{"formula": "ReTe2", "sg": "Pa-3", "xc": "DFT (LDA)", "remark": "doubtful: it includes the strain energy of another functional's geometry", "total energy per atom referenced to the 2H (trigonal prismatic) polymorph [meV per atom]": -2.21}